Computed values

We ran DFT (r2SCAN) on a Zn atom (neighbours O at 1.94, 1.95, 1.98 and 2.01 Å; nearest metal Ga at 3.15 Å; 2.33 Å from the defect) at interstitial H (charge 0; as H on metal; nearest metals Zn at 1.8 Å, Zn at 2.3 Å, Ga at 2.5 Å, Ga at 2.9 Å and Ga at 3.1 Å) in amorphous Ga-Zn oxide (Ga:Zn = 5:1) (remark: a learned potential made the glass; this form is never the stable one in HSE06) and found that its net s spin on the atom (in its PAW sphere) is -0.003 electrons, its net p spin on the atom (in its PAW sphere) is -0.002 electrons and its net d spin on the atom (in its PAW sphere) is 0.008 electrons.

When an O atom (neighbours Ga at 1.88 Å (which has 5 O), Zn at 1.92 Å (4 O), Zn at 1.95 Å (4 O); 3.46 Å from the defect) at an O vacancy (charge +1; the missing O was bonded to 1 Ga and 2 Zn; nearest metals Zn at 1.8 Å, Zn at 2.6 Å, Ga at 3.5 Å, Zn at 3.6 Å and Zn at 3.6 Å) in glassy InGaZnO4 is calculated with DFT (r2SCAN) (remark: a learned potential made the glass; it may ionize in a larger cell; this form is never the stable one in HSE06), the net s spin on the atom (in its PAW sphere) is 0.008 electrons and the net p spin on the atom (in its PAW sphere) is 0.070 electrons.

When an In atom (neighbours O at 2.10, 2.11, 2.16, 2.18 and 2.22 Å; nearest metal Ga at 3.14 Å; 2.83 Å from the defect) at interstitial H (charge 0; as H on metal; nearest metals Zn at 1.9 Å, Zn at 1.9 Å, In at 2.8 Å, In at 3.0 Å and Ga at 3.2 Å) in amorphous 2:3:1 indium-gallium-zinc oxide is calculated with DFT (r2SCAN) (remark: a learned potential made the glass; this form is never the stable one in HSE06), the net s spin on the atom (in its PAW sphere) is -0.001 electrons, the net p spin on the atom (in its PAW sphere) is -0.001 electrons and the net d spin on the atom (in its PAW sphere) is 0.001 electrons.

We ran HSE06 on r²SCAN geometries on a Zn atom (neighbours O at 1.97, 2.04 and 2.06 Å; nearest metal Zn at 2.74 Å; 1.7 Å from the defect) with the most spin in its sphere at an O vacancy (charge +1; the missing O was bonded to 1 In and 3 Zn; nearest metals Zn at 1.7 Å, Zn at 1.7 Å, Zn at 1.9 Å, In at 2.4 Å and Ga at 3.6 Å) in amorphous 1:1:4 indium-gallium-zinc oxide (remark: a learned potential made the glass; this form is never the stable one in HSE06) and found that its net s spin on the atom (in its PAW sphere) is 0.067 electrons, its net p spin on the atom (in its PAW sphere) is 0.044 electrons and its net d spin on the atom (in its PAW sphere) is 0.000 electrons.